Calculated properties

| crystal | symmetry | system | method | remark | result |
|---|---|---|---|---|---|
| ScGaN2 | P3m1 | on the lattice of ScAlN2 | PBEsol | - | mean distance to the nearest neighbour 1.960 Å; mean distance from the Ga site to its 4 nearest neighbours 1.970 Å |
| ilmenite-type zinc metasilicate | - | - | PBEsol | - | theoretical smallest direct gap 3.756 eV |
| ordered SnS1.75Se0.25 | P3m1, No. 156 | +4.5% uniaxial strain along [0001], other dimensions held | PBE+D3(BJ) | - | mean electron mass 0.40 electron masses |
| CsNdO6Ti2 | P4/mmm, No. 123 | - | PBE | - | largest spin moment on one atom 2.849 μB |
| O4TaTi | Cmmm, No. 65 | - | HSE06 | - | largest spin moment on one atom 0.785 μB |
| Al4SbAs3 | P3m1 | - | PBEsol | - | transverse speed of sound in a polycrystal 2.995 km/s; elastic Debye temperature 342.4 K |
| Si2TaW | P4/mmm, No. 123 | - | MACE-MPA-0 (machine-learned potential) | - | elastic constant C44 15.27 GPa; Poisson's ratio (Hill average) 0.278 |
| Hf2O9Sr3Ta | P4/mmm, No. 123 | - | SCAN | doubtful: it includes the strain energy of another functional's geometry | energy of formation -3.52 eV per atom |
| ZnSnN2 (zinc tin nitride) | R3m, No. 160 | at 9 GPa | PBEsol | - | lattice constant a 3.325 Å; lattice constant c 16.03 Å; density 6.884 g/cm³; mean distance to the nearest neighbour 2.001 Å; shortest distance from Zn to its first shell of neighbours 1.986 Å; longest distance from Zn to its first shell of neighbours 2.034 Å |
| Cu3O2Se | P-6m2, No. 187 | at 7.5 GPa | PBEsol | - | change in volume -5.729 % |
| Ba2O6PbSn | Fm-3m, No. 225 | - | PBE | - | bulk modulus 113 GPa |
| Ir6PbGe | P-6m2 | - | SevenNet-l3i5 (machine-learned potential) | without LO-TO splitting | top optical phonon 157 cm⁻¹ |